First-principles data

| Crystal | Space group | System | Theory | Remark | Mean electron mass [m_e] | experiment |
|---|---|---|---|---|---|---|
| BiTiBaNaO₆ | F-43m, #216 | - | SCAN+rVV10 | - | 0.35 | - |
| Ti₃Si₅C₈ | P3m1, #156 | - | GGA-PBEsol | - | 0.70 | - |
| C₂H₈N₄O₃ | P2₁/c, #14 | 0.5 GPa | TASK | doubtful | 4.31 | - |
| RhK₃ClF₅ | Cm, #8 | - | HSE | doubtful | 3.62 | - |
| C17H10N5O8Se4 | P-1 | on the lattice of C17H10N5O8S4 | rVV10 | doubtful | 4.53 | - |
| Bi2Si3O9 | P63/m | at 4 GPa | r²SCAN | - | 0.96 | - |
| silver copper sulfide | Pnma, #62 | - | GGA-PBEsol | - | 0.25 | - |
| Ac₂SiI₂ | P-3m1, #164 | +1% isotropic strain within the (0001) plane | rev-vdW-DF2 | - | 0.30 | - |
| Pb2SeBr2 | R-3m | -1.2% uniaxial strain along [1-100] | DFT-LDA | - | 0.26 | - |
| phosphorus | R-3m, #166 | 2 GPa | rVV10 | - | 0.35 | P (black phosphorus, Cmce) at ambient pressure: electron mass 0.38 m_e (single crystal, cyclotron mass, field perpendicular to ab plane, 10.4 meV, cyclotron resonance) |
| PtSrF₆ | Fm-3m, #225 | - | DFT-LDA | doubtful | 1.33 | - |
| Zn₅MgSe₂Te₄ | P3m1, #156 | +2.4% equibiaxial strain in (0001), other strain components zero | HSE | - | 0.15 | - |
| AlGa₄P₂As₃ | Imm2, #44 | - | vdW-DF3-opt1 | - | 0.07 | - |
| KLaSn2O6 | P4/mmm | - | vdW-DF-cx | - | 0.17 | - |
| C₆H₁₁AuCl₂S₃ | P2₁2₁2₁, #19 | uniaxial strain ∥ [001]: +2%, transverse dimensions constant | r²SCAN+D3(BJ) | - | 2.51 | - |
| ZrOs2Sn | Fm-3m | - | WC | - | 0.56 | - |
| CH6BF4N3 | R3m | at 3 GPa | rVV10 | - | 2.20 | - |
| PoBiBr | P3m1 | +3% uniaxial strain along [11-20], other dimensions held | DFT-LDA | - | 0.12 | - |
| ZnPb₃Se₃Te | Pm, #6 | - | r²SCAN | - | 0.77 | - |
| Si₂CN₄ | Aea2, #41 | uniaxially strained by +0.5% along [010] | r²SCAN+rVV10 | - | 1.09 | - |
| PbBa₂Br₃I₃ | P-62c, #190 | - | EV93 | - | 0.49 | - |
| Al₄InSb₂As₃ | I-4m2, #119 | - | r²SCAN | - | 0.16 | - |
| AlGa₂P₃ | Cm, #8 | - | PBEsol+D3(BJ) | doubtful | 0.28 | - |
| barium zincate | P3₁21, #152 | -1.6% isotropic strain within the (10-10) plane | optB88-vdW | - | 0.37 | - |